Q: What does HSE give for a pair made of substitutional N on the O site and substitutional Al on the Hf site (N_O–Al_Hf) in monoclinic HfO₂?
A: The metastable (2+/+) CTL above the VBM is 2.63 eV, the metastable (2+/+) CTL below the CBM is 3.06 eV, the metastable (+/0) CTL above the VBM is 2.33 eV, the metastable (+/0) CTL below the CBM is 3.36 eV, the metastable (0/-) CTL above the VBM is 2.36 eV and the metastable (0/-) CTL below the CBM is 3.32 eV.

Task: estimate the HSE result for Al on Zr's site next to La on Zr's site in HfZrO4 (Pc) (an ordered alloy).
Answer: metastable (-/2-) CTL above the VBM 1.29 eV and metastable (-/2-) CTL below the CBM 4.29 eV

Q: What does HSE give for a pair made of substitutional Nb on the Zr site and substitutional N on the O site (Nb_Zr–N_O) in baddeleyite (ZrO₂) (remark: N_O–Nb_Zr(+5) may not be converged)?
A: The metastable (5+/4+) CTL above the VBM is 1.43 eV and the metastable (5+/4+) CTL below the CBM is 3.78 eV.